Simulation summary

| formula | space group | case | method | remark | result |
|---|---|---|---|---|---|
| MoC (molybdenum monocarbide) | P-6m2, No. 187 | point defect Ag_C | r²SCAN | not checked against measurements | dissolution energy of Ag with bulk Ag and diamond as reference states 8.96 eV |
| W2C (ditungsten carbide) | P-31m, No. 162 | point defect Ir_W, chemical potentials bounded by the elemental phases or spontaneous vacancy formation, competing compounds not considered | optB86b-vdW on r2SCAN geometries | not checked against measurements | heat of solution of bulk iridium at the W-rich limit 1.16 eV; heat of solution of bulk iridium at the C-rich limit 1.08 eV |